Calculations on InScS₃ in Cmc2₁, #36 with DFT (r2SCAN) yield an electronic permittivity by r2SCAN of 5.93. Calculations on As₂Te₂Se in R3̄m, #166 with DFT (r2SCAN) yield an electronic permittivity by r2SCAN of 38.90. Calculations on ordered CuInSe₀.₅S₁.₅ in C2, #5 with DFT (r2SCAN) yield an electronic permittivity by r2SCAN of 9.81. With DFT (r2SCAN), we obtain for BaGa4O7 in C2/c an electronic permittivity by r2SCAN of 3.15. With DFT (r2SCAN), we obtain for stannite-type InZn₂CuSe₄ an electronic permittivity by r2SCAN of 8.03. Calculations on Sn₇HfBa₁₆S₃₂ in P1, #1 with DFT (r2SCAN) yield an electronic permittivity by r2SCAN of 4.92. With DFT (r2SCAN), we obtain for Ag2Al2TeSe3 in C2 an electronic permittivity by r2SCAN of 6.52. Calculations on LiAlSe2 in Pna21 with DFT (r2SCAN) yield an electronic permittivity by r2SCAN of 4.58. Calculations on Al2Mo3O12 in Pbcn with DFT (r2SCAN) yield an electronic permittivity by r2SCAN of 3.04. Calculations on Sr2P2S6 in P21/c with DFT (r2SCAN) yield an electronic permittivity by r2SCAN of 4.54. Calculations on Mg2CdSe3 in Cmc21 with DFT (r2SCAN) yield an electronic permittivity by r2SCAN of 4.80. Calculations on ordered Ga₀.₅Al₀.₅Sb in R3m, #160 with DFT (r2SCAN) yield an electronic permittivity by r2SCAN of 12.69. With DFT (r2SCAN), we obtain for SrHfB₂O₆ in R3̄, #148 an electronic permittivity by r2SCAN of 3.13. Calculations on spinel magnesium scandium selenide with DFT (r2SCAN) yield an electronic permittivity by r2SCAN of 6.60. With DFT (r2SCAN), we obtain for CuPt-ordered GaAlAs2 in R3m an electronic permittivity by r2SCAN of 9.71. With DFT (r2SCAN), we obtain for silver orthoborate in R3̄c, #167 an electronic permittivity by r2SCAN of 5.00.